First-principles data

## NbCrSi in P-62m
DFT (PBEsol) results
formation energy per atom: -0.56 eV per atom

## Tl2Ga2P2SbAs in Pmm2
SevenNet-0 (machine-learned potential) results
remark: doubtful: it relaxed to a cell whose proportions differ from the given one's by over 8%
formation energy per atom: -0.05 eV per atom

## Ca2CrOF6 in Cc
PBE+U results
formation energy per atom: -3.46 eV per atom

## Ge2ZrNbO6 in Pmm2
optB88-vdW results
formation energy per atom: -2.34 eV per atom

## LiNiGa intermetallic in P-62m
MS2 results
remark: doubtful: it includes the strain energy of another functional's geometry
formation energy per atom: -0.22 eV per atom

## TaSi2C3 in P3m1
MACE-MPA-0 (machine-learned potential) results
formation energy per atom: -0.05 eV per atom

## LuGaO3 (lutetium gallium oxide) in P63/mmc
RPBE results
remark: doubtful: it includes the strain energy of another functional's geometry
formation energy per atom: -2.43 eV per atom

## WMoN2 (tungsten molybdenum nitride) in Cm
DFT (r2SCAN) results
formation energy per atom: -0.40 eV per atom

## MnRu2Co intermetallic in P3m1
PET-OMat-S (machine-learned potential) results
formation energy per atom: 0.09 eV per atom

## Li2TaNbO6 (lithium tantalum niobium oxide) in C2/m
RPBE results
remark: doubtful: it includes the strain energy of another functional's geometry
formation energy per atom: -2.47 eV per atom

## NbSnS3Se in P3m1
DFT (PBEsol) results
remark: doubtful: it includes the strain energy of another functional's geometry
formation energy per atom: -0.68 eV per atom

## TaWS8 in P422
DFT (PBE) results
formation energy per atom: -0.37 eV per atom